Simulation summary

| formula | method | remark | result |
|---|---|---|---|
| SiHF3 adsorbed on the Rh(100) surface | rev-vdW-DF2 | some starts fell apart, so it may be short-lived | change in zero-point energy upon adsorption 0.01 eV; net Bader charge of the adsorbate -0.05 e; work-function difference between the surface with and without the adsorbate, one adsorbate per 1.16 nm² -0.51 eV; highest-frequency harmonic mode of the adsorbate 2292 cm^-1 |
| CpH adsorbed on Al/Cu-terminated η2-CuAl(001) (axes b < c < a) | rev-vdW-DF2 | - | change in zero-point energy upon adsorption 0.02 eV; net Bader charge of the adsorbate -1.37 e; work-function difference between the surface with and without the adsorbate, one adsorbate per 1.23 nm² -0.22 eV; highest-frequency harmonic mode of the adsorbate 3081 cm^-1 |
| Al(N(CH3)2)Cl2 adsorbed on Al/Cu-terminated θ-CuAl2(101) | rev-vdW-DF2 | - | change in zero-point energy upon adsorption 0.02 eV; net Bader charge of the adsorbate -0.28 e; work-function difference between the surface with and without the adsorbate, one adsorbate per 1.41 nm² 0.23 eV; highest-frequency harmonic mode of the adsorbate 3015 cm^-1 |
| HBr on the Sc/Si-terminated ScSi(010) surface (c < a < b setting) | rev-vdW-DF2 | some starts fell apart, so it may be short-lived | change in zero-point energy upon adsorption 0.01 eV; net Bader charge of the adsorbate -0.20 e; work-function difference between the surface with and without the adsorbate, one adsorbate per 1.16 nm² -0.12 eV; highest-frequency harmonic mode of the adsorbate 1853 cm^-1 |
| CoF2 on Co/Si-terminated CoSi2(110) | rev-vdW-DF2 | some starts fell apart, so it may be short-lived | change in zero-point energy upon adsorption 0.03 eV; net Bader charge of the adsorbate -0.92 e; work-function difference between the surface with and without the adsorbate, one adsorbate per 1.21 nm² 0.37 eV; highest-frequency harmonic mode of the adsorbate 526 cm^-1 |